| Formula | Case | Functional | Remark | ΔBE(Hf 4f7/2) vs. the substrate peak [eV] | Hf 4f7/2 initial-state shift vs. the substrate line [eV] | Final-state contribution to the Hf 4f7/2 core-level shift relative to the substrate peak [eV] |
|---|---|---|---|---|---|---|
| bare monoclinic HfO2(001) | surface Hf atom (bonded to 4 O, and to O of the adsorbate; 0.9 Å below the adsorbate-free surface's top heavy atom) beside intact adsorbed H2O2, coverage 0.95 per nm² | r2SCAN ΔSCF on r2SCAN+rVV10 geometries | its lab check passed, but had no case like this; the surface is metastable, as it has a lower form; at best metastable, as a reacted form is lower; a bond of the surface opens; less sure for a transition metal in a compound | 0.23 | -0.05 | 0.28 |